Computed values

## yttrium gallium nitride (YGa$_2$N$_3$) (space group P2$_1$/m, monoclinic)
r²SCAN results
⟨d⟩ from the Ga site to its 6 NNs: 2.230 Å